{"compound": "monoclinic HfO2", "space_group": "P21/c", "system": "substitutional iron on the hafnium site, spin-polarized, total moment 4 μB at charge state 0 and 5 μB at charge state -1", "method": "DFT (r2SCAN)", "remark": "the spin is unsure; such barriers missed their lab check, and real ones can be far lower", "classical e⁻ capture barrier (CCD curve crossing, q_initial = 0) [eV]": 1.53}